{"compound": "InAl7N8", "space_group": "Cm", "system": "Nb on In's site, an ordered alloy", "method": "r2SCAN with HSE06 band edges", "ZPL (h⁺ capture at q = +1) [eV]": 2.94, "E_rel (h⁺ capture at q = +1) [eV]": 0.73, "mean phonon energy of the q → q + 1 hole-capture transition with q = +1 [meV]": 89, "S (Huang–Rhys, lower bound) for h⁺ capture at q = +1": 8.3, "classical activation barrier to radiationless hole capture at a centre of charge +1 [eV]": 1.66, "FWHM at 300 K of the luminescence from hole capture by a centre of charge +1 [eV]": 0.62}
{"compound": "C", "space_group": "Fd-3m", "system": "Ca on a lattice site (Ca_C)", "method": "DD-RSH-CAM", "no-phonon line energy for electron trapping by the defect in charge state 0 [eV]": 2.98, "Franck–Condon relaxation energy on electron trapping by the 0 charge state [eV]": 0.33, "average vibrational quantum for electron capture by a centre of charge 0 [meV]": 93, "lower-bound estimate of the Huang–Rhys parameter S for electron trapping in charge state 0": 3.6, "classical NMP barrier (e⁻ capture, initial charge state 0) [eV]": 5.33, "luminescence peak if a centre of charge 0 captures an electron radiatively [eV]": 2.65}
{"compound": "ferroelectric orthorhombic ZrO2", "system": "Ce-on-Zr substitution (Ce_Zr)", "method": "HSE06", "remark": "not checked against measurements", "ZPL (h⁺ capture at q = -1) [eV]": 3.40, "E_rel (h⁺ capture at q = -1) [eV]": 1.02, "mean phonon energy of the q → q + 1 hole-capture transition with q = -1 [meV]": 74, "S (Huang–Rhys, lower bound) for h⁺ capture at q = -1": 13.8, "classical activation barrier to radiationless hole capture at a centre of charge -1 [eV]": 1.39, "emission maximum assuming radiative hole capture by a center of charge -1 [eV]": 2.38}
{"compound": "HfO2", "space_group": "Pca21", "system": "Li on Hf's site", "method": "r2SCAN with HSE06 band edges", "no-phonon line energy for electron trapping by the defect in charge state -1 [eV]": 4.30, "Franck–Condon relaxation energy on electron trapping by the -1 charge state [eV]": 3.89, "average vibrational quantum for electron capture by a centre of charge -1 [meV]": 59, "lower-bound estimate of the Huang–Rhys parameter S for electron trapping in charge state -1": 66.3, "classical NMP barrier (e⁻ capture, initial charge state -1) [eV]": 0.01}
{"compound": "HfSiO4", "space_group": "I41/amd", "system": "Mo-on-Si substitution (Mo_Si)", "method": "r2SCAN with HSE06 band edges", "ZPL (h⁺ capture at q = 0) [eV]": 3.78, "E_rel (h⁺ capture at q = 0) [eV]": 1.07, "mean phonon energy of the q → q + 1 hole-capture transition with q = 0 [meV]": 85, "S (Huang–Rhys, lower bound) for h⁺ capture at q = 0": 12.6, "classical activation barrier to radiationless hole capture at a centre of charge 0 [eV]": 1.73, "FWHM at 300 K of the luminescence from hole capture by a centre of charge 0 [eV]": 0.74}
{"compound": "rhombohedral BaTiO3", "space_group": "R3m", "system": "In on Ba's site", "method": "DD-RSH-CAM", "remark": "a charge may not be stable; this method missed its lab check on levels", "ZPL (h⁺ capture at q = 0) [eV]": 3.37, "E_rel (h⁺ capture at q = 0) [eV]": 1.22, "mean phonon energy of the q → q + 1 hole-capture transition with q = 0 [meV]": 45, "S (Huang–Rhys, lower bound) for h⁺ capture at q = 0": 27.5, "classical activation barrier to radiationless hole capture at a centre of charge 0 [eV]": 0.94, "emission maximum assuming radiative hole capture by a center of charge 0 [eV]": 2.14}
{"compound": "Al7BN8", "space_group": "Cm", "system": "Hf-on-B substitution (Hf_B), ordered alloy", "method": "r2SCAN with HSE06 band edges + a polaron self-interaction correction", "remark": "this method missed its lab check on levels", "ZPL (h⁺ capture at q = 0) [eV]": 4.16, "E_rel (h⁺ capture at q = 0) [eV]": 0.76, "mean phonon energy of the q → q + 1 hole-capture transition with q = 0 [meV]": 81, "S (Huang–Rhys, lower bound) for h⁺ capture at q = 0": 9.3, "classical activation barrier to radiationless hole capture at a centre of charge 0 [eV]": 3.84, "FWHM at 300 K of the luminescence from hole capture by a centre of charge 0 [eV]": 0.61}
{"compound": "ordered Hf0.5Zr0.5O2", "space_group": "P-1", "system": "As-on-Zr substitution (As_Zr), ordered alloy", "method": "r2SCAN with HSE06 band edges", "remark": "this method missed its lab check on levels", "no-phonon line energy for electron trapping by the defect in charge state +1 [eV]": 2.81, "Franck–Condon relaxation energy on electron trapping by the +1 charge state [eV]": 1.91, "average vibrational quantum for electron capture by a centre of charge +1 [meV]": 50, "lower-bound estimate of the Huang–Rhys parameter S for electron trapping in charge state +1": 37.9, "classical NMP barrier (e⁻ capture, initial charge state +1) [eV]": 0.10, "emission FWHM at 300 K for electron capture in charge state +1 [eV]": 0.84}
{"compound": "B-Ta2O5", "system": "W-on-Ta substitution (W_Ta)", "method": "r2SCAN with HSE06 band edges", "ZPL (h⁺ capture at q = 0) [eV]": 3.64, "E_rel (h⁺ capture at q = 0) [eV]": 0.82, "mean phonon energy of the q → q + 1 hole-capture transition with q = 0 [meV]": 89, "S (Huang–Rhys, lower bound) for h⁺ capture at q = 0": 9.1, "classical activation barrier to radiationless hole capture at a centre of charge 0 [eV]": 2.43, "FWHM at 300 K of the luminescence from hole capture by a centre of charge 0 [eV]": 0.66}
{"compound": "zinc-blende Ge0.5Si0.5", "space_group": "F-43m", "system": "O-on-Ge substitution (O_Ge)", "method": "DD-RSH-CAM", "remark": "a less sure level", "no-phonon line energy for electron trapping by the defect in charge state 0 [eV]": 0.51}
{"compound": "Ge", "system": "Mo interstitial (Mo_i)", "method": "r2SCAN with HSE06 band edges", "remark": "an unsure finite-size correction; a lower state may be missing; this method missed its lab check on levels", "no-phonon line energy for electron trapping by the defect in charge state +1 [eV]": 0.39, "Franck–Condon relaxation energy on electron trapping by the +1 charge state [eV]": 0.08, "average vibrational quantum for electron capture by a centre of charge +1 [meV]": 21, "lower-bound estimate of the Huang–Rhys parameter S for electron trapping in charge state +1": 3.8, "classical NMP barrier (e⁻ capture, initial charge state +1) [eV]": 0.29, "emission FWHM at 300 K for electron capture in charge state +1 [eV]": 0.16}
{"compound": "hexagonal BN", "system": "Na-on-B substitution (Na_B)", "method": "HSE06", "remark": "a charge may not be stable", "no-phonon line energy for electron trapping by the defect in charge state 0 [eV]": 2.85, "Franck–Condon relaxation energy on electron trapping by the 0 charge state [eV]": 0.67, "average vibrational quantum for electron capture by a centre of charge 0 [meV]": 106, "classical NMP barrier (e⁻ capture, initial charge state 0) [eV]": 1.76, "luminescence peak if a centre of charge 0 captures an electron radiatively [eV]": 2.18, "emission FWHM at 300 K for electron capture in charge state 0 [eV]": 0.64}
{"compound": "CuAu-ordered Ga0.5Al0.5As", "space_group": "P-4m2", "system": "Pb-on-Ga substitution (Pb_Ga), ordered alloy", "method": "HSE06", "remark": "this method missed its lab check on levels", "ZPL (h⁺ capture at q = 0) [eV]": 1.36, "E_rel (h⁺ capture at q = 0) [eV]": 0.20, "mean phonon energy of the q → q + 1 hole-capture transition with q = 0 [meV]": 28, "S (Huang–Rhys, lower bound) for h⁺ capture at q = 0": 7.1, "classical activation barrier to radiationless hole capture at a centre of charge 0 [eV]": 1.65, "emission maximum assuming radiative hole capture by a center of charge 0 [eV]": 1.16}
{"compound": "zinc indium gallium oxide (ZnInGaO4)", "space_group": "R3m", "system": "Ag-on-In substitution (Ag_In)", "method": "HSE06", "ZPL (h⁺ capture at q = -1) [eV]": 1.79, "E_rel (h⁺ capture at q = -1) [eV]": 0.91, "mean phonon energy of the q → q + 1 hole-capture transition with q = -1 [meV]": 42, "S (Huang–Rhys, lower bound) for h⁺ capture at q = -1": 21.4, "classical activation barrier to radiationless hole capture at a centre of charge -1 [eV]": 0.22, "emission maximum assuming radiative hole capture by a center of charge -1 [eV]": 0.89}
{"compound": "3R-MoS2", "space_group": "R3m", "system": "interstitial Ta", "method": "r2SCAN+rVV10 with HSE06 band edges", "remark": "a lower state may be missing; a charge may not be stable", "no-phonon line energy for electron trapping by the defect in charge state +2 [eV]": 0.79, "Franck–Condon relaxation energy on electron trapping by the +2 charge state [eV]": 0.06, "emission FWHM at 300 K for electron capture in charge state +2 [eV]": 0.13}
{"compound": "Al2MgO4 spinel", "space_group": "Fd-3m", "system": "C-on-O substitution (C_O)", "method": "HSE06", "ZPL (h⁺ capture at q = -1) [eV]": 4.08, "E_rel (h⁺ capture at q = -1) [eV]": 1.25, "mean phonon energy of the q → q + 1 hole-capture transition with q = -1 [meV]": 78, "S (Huang–Rhys, lower bound) for h⁺ capture at q = -1": 16.1, "classical activation barrier to radiationless hole capture at a centre of charge -1 [eV]": 1.60, "emission maximum assuming radiative hole capture by a center of charge -1 [eV]": 2.83}
{"compound": "ordered In0.75Al0.25As", "space_group": "P-43m", "system": "Ta-on-In substitution (Ta_In), ordered alloy", "method": "DD-RSH-CAM", "ZPL (h⁺ capture at q = 0) [eV]": 0.85, "E_rel (h⁺ capture at q = 0) [eV]": 0.10, "emission maximum assuming radiative hole capture by a center of charge 0 [eV]": 0.74, "FWHM at 300 K of the luminescence from hole capture by a centre of charge 0 [eV]": 0.17}
{"compound": "β-Ga2O3", "space_group": "C2/m", "system": "Ca-on-Ga substitution (Ca_Ga), Wyckoff position 4i, 6-fold coordinated by O, average bond length 2.00 Å", "method": "HSE06", "remark": "a lower state may be missing; not checked against measurements", "no-phonon line energy for electron trapping by the defect in charge state 0 [eV]": 3.49, "Franck–Condon relaxation energy on electron trapping by the 0 charge state [eV]": 1.24, "average vibrational quantum for electron capture by a centre of charge 0 [meV]": 58, "lower-bound estimate of the Huang–Rhys parameter S for electron trapping in charge state 0": 21.4, "classical NMP barrier (e⁻ capture, initial charge state 0) [eV]": 1.03, "luminescence peak if a centre of charge 0 captures an electron radiatively [eV]": 2.26}
{"compound": "gallium arsenide (GaAs)", "system": "K-on-Ga substitution (K_Ga)", "method": "HSE06", "remark": "a charge may not be stable", "ZPL (h⁺ capture at q = -2) [eV]": 0.73}
{"compound": "ferroelectric NbLiO3", "space_group": "R3c", "system": "Ta-on-Li substitution (Ta_Li)", "method": "DD-RSH-CAM", "ZPL (h⁺ capture at q = +3) [eV]": 4.79, "E_rel (h⁺ capture at q = +3) [eV]": 0.79, "mean phonon energy of the q → q + 1 hole-capture transition with q = +3 [meV]": 96, "S (Huang–Rhys, lower bound) for h⁺ capture at q = +3": 8.2, "classical activation barrier to radiationless hole capture at a centre of charge +3 [eV]": 5.04, "emission maximum assuming radiative hole capture by a center of charge +3 [eV]": 4.00}
{"compound": "magnesium oxide (MgO)", "system": "Fe interstitial (Fe_i)", "method": "r2SCAN with HSE06 band edges", "remark": "a lower state may be missing", "ZPL (h⁺ capture at q = +1) [eV]": 3.47, "E_rel (h⁺ capture at q = +1) [eV]": 1.57, "mean phonon energy of the q → q + 1 hole-capture transition with q = +1 [meV]": 60, "S (Huang–Rhys, lower bound) for h⁺ capture at q = +1": 26.0, "classical activation barrier to radiationless hole capture at a centre of charge +1 [eV]": 0.58, "FWHM at 300 K of the luminescence from hole capture by a centre of charge +1 [eV]": 0.80}
{"compound": "zinc-blende GaP", "space_group": "F-43m", "system": "As on Ga's site", "method": "r2SCAN with HSE06 band edges", "no-phonon line energy for electron trapping by the defect in charge state +1 [eV]": 1.17, "Franck–Condon relaxation energy on electron trapping by the +1 charge state [eV]": 0.25, "average vibrational quantum for electron capture by a centre of charge +1 [meV]": 36, "lower-bound estimate of the Huang–Rhys parameter S for electron trapping in charge state +1": 7.0, "classical NMP barrier (e⁻ capture, initial charge state +1) [eV]": 0.82, "emission FWHM at 300 K for electron capture in charge state +1 [eV]": 0.29}
{"compound": "copper oxide (Cu2O)", "space_group": "Pn-3m", "system": "F-on-O substitution (F_O)", "method": "HSE06", "remark": "a charge may not be stable; this method missed its lab check on levels", "no-phonon line energy for electron trapping by the defect in charge state 0 [eV]": 1.27, "Franck–Condon relaxation energy on electron trapping by the 0 charge state [eV]": 0.13, "average vibrational quantum for electron capture by a centre of charge 0 [meV]": 34, "lower-bound estimate of the Huang–Rhys parameter S for electron trapping in charge state 0": 3.8, "classical NMP barrier (e⁻ capture, initial charge state 0) [eV]": 2.50, "luminescence peak if a centre of charge 0 captures an electron radiatively [eV]": 1.14}
{"compound": "tetragonal PbTiO3", "space_group": "P4mm", "system": "Cu on Ti's site", "method": "DD-RSH-CAM", "remark": "this method missed its lab check on levels", "no-phonon line energy for electron trapping by the defect in charge state -1 [eV]": 3.16, "Franck–Condon relaxation energy on electron trapping by the -1 charge state [eV]": 1.02, "average vibrational quantum for electron capture by a centre of charge -1 [meV]": 40, "lower-bound estimate of the Huang–Rhys parameter S for electron trapping in charge state -1": 25.3, "classical NMP barrier (e⁻ capture, initial charge state -1) [eV]": 1.13, "luminescence peak if a centre of charge -1 captures an electron radiatively [eV]": 2.14}